Calculated properties

Calculations on an O atom (bonded to 1 In and 2 Ga; 2.67 Å from the defect) at interstitial H (charge +1; as a hydroxyl; nearest metals In at 2.3 Å, In at 2.6 Å, In at 2.7 Å, In at 2.7 Å and Ga at 3.0 Å) in amorphous In-Ga oxide (In:Ga = 2:1) with LAK on r²SCAN geometries (remark: such values missed their lab check; a learned potential made the glass) yield an oxygen-17 quadrupolar coupling C_Q of 5.26 MHz.

With r²SCAN+rVV10, we obtain for Mo on Al's site in GaAlSb2 [P-4m2] (an ordered alloy) a r$_{min}$(Mo–Sb), charge state q = +1 of 2.67 angstrom, a magnitude of the Mo displacement from its lattice site for defect charge +1 of 0.06 angstrom, a r$_{min}$(Mo–Sb), charge state q = -1 of 2.62 angstrom and a magnitude of the Mo displacement from its lattice site for defect charge -1 of 0.03 angstrom.

Calculations on the gas-phase dissociative ionization e⁻ + CoCp(N2) → Co(N2) + Cp⁺ + 2 e⁻ with CCSD(T)//ωB97X-D3(BJ) (remark: not checked against measurements; some of this molecule's thresholds have a large triples correction; a ground state's spin is unsure) yield a 0 K thermochemical limit for the reaction of 12.54 eV.

With PBEsol on r²SCAN geometries, we obtain for a Si dopant on an Os site (Si$_\text{Os}$) in cubic AlOs [Pm$\bar{3}$m, no. 221] (element-rich limits at μ$_{i}$ = μ$_{i}$(pure element) or where a vacancy formation energy reaches zero, other compounds neglected) (remark: not checked against measurements) a defect formation energy of dissolved Si, Os-rich chemical potentials, bulk Si reference of 0.52 eV and a defect formation energy of dissolved Si, Al-rich chemical potentials, bulk Si reference of -0.19 eV.

Calculations on an O atom (neighbours Zn at 2.06 Å (which has 4 O), In at 2.14 Å (6 O), In at 2.20 Å (5 O), In at 2.22 Å (5 O); 2.68 Å from the defect) at an O vacancy (charge +2; the missing O was bonded to 2 In and 2 Zn; nearest metals Zn at 2.2 Å, In at 2.5 Å, Zn at 2.6 Å, In at 2.7 Å and Zn at 3.6 Å) in amorphous InGaZnO_x (In/Ga/Zn molar ratio 3/1/1) (1 eV broadening, energies calibrated against the measured ZnO peak) with r²SCAN with a full core hole (remark: such values missed their lab check; a learned potential made the glass) yield an oxygen K-edge photoabsorption onset (defined by σ reaching 0.25 Mb) of 531.63 eV, an O K-edge XAS intensity-weighted average energy (IWAE, 528–548 eV) of 537.94 eV, an energy of the 1st of 2 peaks in the oxygen K-edge X-ray absorption spectrum of 533.7 eV and an O K-edge absorption peak energy (2nd of 2 peaks) of 539.1 eV.

With DFT (r2SCAN), we obtain for GeTe [R3m] (polar rhombohedral structure, in compression along [2-1-10], other stresses relaxed) a true stress in compression at 0.8% strain of 0.53 GPa, a true stress in compression at 2% strain of 1.27 GPa, a true stress in compression at 4% strain of 2.37 GPa, a true stress in compression at 6% strain of 3.15 GPa, a true stress in compression at 8% strain of 4.28 GPa and a true stress in compression at 10% strain of 5.64 GPa.

Calculations on a silicon–oxygen divacancy (V$_\text{Si}$–V$_\text{O}$) in tetragonal ZrSiO$_{4}$ [I4$_{1}$/amd, no. 141] (charge -1, spin 1/2, about C1 symmetry, nucleus: Zr with 8 O at 1.92 to 2.38 Å, 4.51 Å from the atom with the most spin) with DD-PBE0 on HSE06 geometries (remark: this charge is never the stable one) yield a net unpaired spin inside the atomic Voronoi polyhedron of 0.002 electrons.

Calculations on an In–Au defect pair (In$_\text{Si}$–Au$_\text{Si}$) in c-Si (charge +1, spin 1/2, about Cs symmetry, nucleus: Si with 3 Si at 2.34 to 2.35 Å and 1 Au at 2.40 Å, with the most spin) with hybrid DFT (HSE06) (remark: the isotropic part lacks core polarization) yield a ²⁹Si isotropic hyperfine coupling constant of -54.6 MHz and an anisotropic HF interaction constant b for ²⁹Si (defined by A∥ = a + 2b) of -27.9 MHz.

Calculations on an In atom (neighbours O at 2.09, 2.09, 2.16, 2.24, 2.24 and 2.29 Å; nearest metal Ga at 3.02 Å; 4.97 Å from the defect) at an O vacancy with one H 2.3 Å away (charge 0; as H on metal; the missing O was bonded to 1 Ga and 2 Zn; the metals nearest to the vacant site are Ga at 1.7 Å, Zn at 1.8 Å, Zn at 2.2 Å, Zn at 2.6 Å and Ga at 3.2 Å) in amorphous InGaZnO_x (In/Ga/Zn molar ratio 1/3/6) with DFT (r2SCAN) (remark: not checked against measurements; a learned potential made the glass; this method's Ga and In couplings were 30 to 70% too small in two measured radicals; the isotropic part lacks core polarization; this form is never the stable one in HSE06) yield a ¹¹⁵In hyperfine tensor average (A$_{xx}$ + A$_{yy}$ + A$_{zz}$)/3 of 101 MHz, a ¹¹⁵In A-tensor principal value (smallest by absolute value) of 99.0 MHz, a ¹¹⁵In hyperfine interaction along the principal axis of second-strongest coupling of 99.0 MHz and a largest-magnitude eigenvalue of the In-115 hyperfine matrix of 107 MHz.

Calculations on an O atom (neighbours Zn at 1.96 Å (which has 4 O), Zn at 2.03 Å (4 O), Zn at 2.05 Å (4 O), Zn at 2.10 Å (4 O)) in gallium zinc oxide (amorphous, 1 Ga per 5 Zn) (defect-free quenched configuration #2, spectral broadening 1 eV, measured ZnO peak used as the energy calibration standard) with r²SCAN with half a core hole (remark: such values missed their lab check; a learned potential made the glass) yield an oxygen K-edge photoabsorption onset (defined by σ reaching 0.25 Mb) of 531.51 eV, an O K-edge XAS intensity-weighted average energy (IWAE, 528–548 eV) of 538.58 eV, an energy of the 1st of 3 peaks in the oxygen K-edge X-ray absorption spectrum of 533.7 eV, an O K-edge absorption peak energy (2nd of 3 peaks) of 537.3 eV and an energy position of peak 3 of 3 in the O K-edge absorption spectrum of 547.0 eV.

With DD-r²SCAN, we obtain for a Pt dopant on a Zn site (Pt$_\text{Zn}$) in wurtzite ZnO [P6$_{3}$mc, no. 186] (total magnetic moment 2 μB for q = +2 and 1 μB for q = +1) (remark: the spin is unsure; such values missed their lab check) an E$_{rel}$ (q = +2, from the q = +1 geometry) of 0.84 eV, a Huang-Rhys parameter for charge state +2, from the relaxed geometry of charge state +1 of 52, a 1D effective phonon energy ħΩ, charge +2, +2/+1 CCD of 13 meV, an E$_{rel}$ (q = +1, from the q = +2 geometry) of 1.07 eV, a Huang-Rhys parameter for charge state +1, from the relaxed geometry of charge state +2 of 48 and a 1D effective phonon energy ħΩ, charge +1, +2/+1 CCD of 19 meV.

With hybrid DFT (HSE06), we obtain for an Ag dopant on a Si site (Ag$_\text{Si}$) in zinc-blende SiGe (an ordered alloy, charge -2, spin 1/2, about C1 symmetry, nucleus: Si with 4 Ge at 2.40 Å, 6.04 Å from the atom with the most spin) (remark: the isotropic part lacks core polarization) a ²⁹Si A-tensor principal component of least magnitude of -10.7 MHz, a ²⁹Si principal hyperfine coupling constant (intermediate in magnitude) of -11.0 MHz and a ²⁹Si HF tensor principal value A$_{ii}$ (largest in magnitude) of -17.6 MHz.